First-principles data

At the rev-vdW-DF2 level, AlI3 adsorbed on Al/Ni-terminated NiAl(110) precovered with 1.2 iPr-dad per nm² (1.64 nm² cell, iPr-dad: 1,4-diisopropyl-1,4-diazabutadiene) (remark: an adsorbed state may be short-lived) shows a shortest bond from adsorbate Al to surface Ni of 2.32 Å, a shortest bond from adsorbate Al to surface Al of 3.16 Å, a shortest bond from adsorbate I to surface Al of 3.13 Å and a longest Al-I bond length within the adsorbate of 2.68 Å.